bare (100) face of TiN, tricarbonyl(trimethylenemethane)ruthenium adsorbed on a full inhibitor layer of 1,3-diisopropylimidazol-2-ylidene (bound by IiPr → C9H15N2* + ½ H2; 1.7 per nm²), less one molecule per cell,, in-plane cell area 1.78 nm² by r2SCAN+rVV10 -> shortest distance from the molecule's O to the surface's Ti 2.23 Å, shortest distance from the molecule's C to the surface's Ti 2.11 Å, height of the precursor's Ru above the undisturbed layer's top heavy atom -1.1 Å, net Bader charge of the adsorbed molecule -1.19 e
pristine C54-TiSi2(001), H2O adsorbed on a full inhibitor layer of aniline (bound by aniline → C6H6N* + H*; 4.5 per nm²), in-plane cell area 1.57 nm² by r2SCAN+rVV10 (remark: the slab has a lower form) -> shortest distance from the molecule's O to the surface's Ti 2.20 Å, net Bader charge of the adsorbed molecule 0.00 e